First-principles data

clean C54-TiSi2(001), reaction Hacac → C5H7O2* + H* (by C-H scission, with further changes of bonds; Hacac = acetylacetone (enol)), slab cell with a surface area of 1.57 nm² / RPBE//r2SCAN+rVV10 (remark: r2SCAN+rVV10 missed its lab check on barriers; the slab has a lower form) / activation barrier (from the adsorbed state) 1.52 eV / transition-state energy (relative to the separated reactants) 0.76 eV
interstitial H at the coincidence interface of Al3Sc(111) with Ti(0001), one solute atom per 0.87 nm², matched at 1:4 surface cells, rotated by 0°, Ti strained by -1.6% and -1.6% / DFT-PBEsol (remark: the same calculation in r2SCAN missed its lab check; an idealized interface, with no sites tried inside the Ti; the conductor would break within itself first) / Rice-Wang change in the work of separation per solute atom (negative if embrittling) (solute on the Al3Sc fracture surface) 0.24 eV